Calculated properties

* Ir$_6$CrW (P-6m2, no. 187): DFT (r2SCAN) mean atoms-in-molecules (AIM) basin volume for W 11.8 Å3, mean atoms-in-molecules (AIM) basin volume for Cr 8.9 Å3, mean atoms-in-molecules (AIM) basin volume for Ir 15.4 Å3
* Cs2ReI5Br (I4mm): r2SCAN+rVV10 electron effective mass m$_n$* (density of states) 2.2 m0, conduction-band effective DOS at 300 K 8e+19 cm^-3, ΔE to next CB (same spin) 0.10 eV, effective hole mass 0.97 m0, hole DOS mass m$_{dh}$ 1.9 m0, N$_v$ at 300 K 6.8e+19 cm^-3
* Sr2InSn3 (Cm): DFT (r2SCAN) plasma frequency 3.31 eV, Fermi-surface rms average of v$_F$ 5.37 ×10⁵ m/s, electrical resistivity times electron MFP 26.3 ×10⁻¹⁶ Ω m², min. plasma freq. 3.05 eV, max. plasma freq. 3.55 eV, ρλ product along the best axis 23.9 ×10⁻¹⁶ Ω m²
* Cu$_4$BaSbP$_2$ (P4/mmm, no. 123): DFT (r2SCAN) perceptual lightness L* 65, a* 3, CIELAB yellow-blue coordinate b* 9, chroma C* 9
* C$_{10}$H$_{12}$Ag$_2$N$_2$O$_6$S$_8$ (P2$_1$/c, no. 14): r2SCAN+rVV10 4d orbital population per Ag atom (occupied states) 9.9, occupied Ag 4d band center relative to the valence band maximum -2.78 eV, 2p orbital population per C atom (occupied states) 2.8, occupied C 2p band center relative to the valence band maximum -6.19 eV, 2p orbital population per O atom (occupied states) 4.5, occupied O 2p band center relative to the valence band maximum -4.86 eV
* Tc$_2$NiKO$_8$ (C2/m, no. 12): r2SCAN+U plasma frequency 0.56 eV, Fermi-surface rms average of v$_F$ 0.97 ×10⁵ m/s, electrical resistivity times electron MFP 161 ×10⁻¹⁶ Ω m², min. plasma freq. 0.24 eV, max. plasma freq. 0.82 eV, ρλ product along the best axis 83.1 ×10⁻¹⁶ Ω m²
* C$_{16}$H$_{13}$N$_3$S$_2$ (P2$_1$, no. 4): r2SCAN+rVV10 hole effective mass along the b axis 1.9 m0, a-axis hole effective mass 9.6 m0
* C$_{17}$H$_{15}$NO$_4$ (P-1, no. 2): r2SCAN+rVV10 principal component of the electric field gradient at the nitrogen site -4.94 ×10²¹ V/m², η of the EFG at N 0.60, magnitude of the N quadrupole coupling constant 2.44 MHz, highest N NQR frequency 2.20 MHz